crystal & system & method & remark & result \\
\hline
reaction Ti(CH3)Cp2* → Ti(CH3)(Cp)* + (Cp)* on Si-terminated TiSi(210) (axes b < c < a) & - & harmonic transition-state theory on rev-vdW-DF2 & this method missed its lab check on barriers; the barrier may be too low, as DFT didn't follow the whole path & lg(k_fwd/s⁻¹) at 200 °C 11.7; lg(k_fwd/s⁻¹) at 300 °C 12.0; lg(k_fwd/s⁻¹) at 400 °C 12.2; common logarithm of the rate constant of the back reaction in s⁻¹ per site, at 300 °C and unit coverages 3.7 \\
MoO2Br2* dissociation into MoO2Br* and Br* on the Si-terminated (112) surface of tetragonal MoSi2 with 7.3 preadsorbed H atoms per nm² & 1.24 nm² cell & harmonic transition-state theory on rev-vdW-DF2 & this method missed its lab check on clean surfaces' barriers; the saddle has no imaginary mode on a rigid slab; the surface itself rearranges; the layer rearranges into a higher form than its reference, and a lower one may exist; may be too fast, as any rise to the separated fragments isn't counted & log10 of the reactive sticking probability at 300 °C, assuming no blocking by the layer 0.0 \\